{"compound": "DyThAsS2", "space_group": "Pnma, orthorhombic", "system": "(100) slab", "method": "r2SCAN meta-GGA", "surface energy σ [J m-2]": 0.56}
{"compound": "CuZnS2", "space_group": "P-4m2, tetragonal", "system": "(100) slab", "method": "r2SCAN meta-GGA", "surface energy σ [J m-2]": 0.56}
{"compound": "TbBe2Si2", "space_group": "I4/mmm, tetragonal", "system": "(116) slab", "method": "r2SCAN meta-GGA", "surface energy σ [J m-2]": 0.96}
{"compound": "LuPt2Si2", "space_group": "I4/mmm, tetragonal", "system": "(103) slab", "method": "r2SCAN+rVV10", "surface energy σ [J m-2]": 1.45}
{"compound": "LaRh3B2", "space_group": "P6/mmm", "system": "(20-21) surface", "method": "r2SCAN+rVV10", "surface energy σ [J m-2]": 1.91}
{"compound": "NaNdTi2O6", "space_group": "Pmn2_1, orthorhombic", "system": "(010) slab", "method": "r2SCAN meta-GGA", "surface energy σ [J m-2]": 1.07}
{"compound": "AcN", "space_group": "P6_3mc, hexagonal", "system": "(10-10) slab", "method": "r2SCAN+rVV10", "surface energy σ [J m-2]": 0.91}
{"compound": "alpha-MoSi2", "space_group": "I4/mmm", "system": "(103) surface", "method": "GGA-PBE", "surface energy σ [J m-2]": 2.25}
{"compound": "ThRu", "space_group": "Cmcm", "system": "(010) surface", "method": "GGA-PBE", "surface energy σ [J m-2]": 0.90}
{"compound": "Ba2CaPd2", "space_group": "R-3, rhombohedral", "system": "(0001) slab", "method": "r2SCAN meta-GGA", "surface energy σ [J m-2]": 0.50}
{"compound": "AlF3", "space_group": "Pm-3m, cubic", "system": "(110) slab", "method": "r2SCAN+rVV10", "surface energy σ [J m-2]": 1.21}
{"compound": "Y2Os", "space_group": "I4/mcm", "system": "(110) surface", "method": "GGA-PBE", "surface energy σ [J m-2]": 1.13}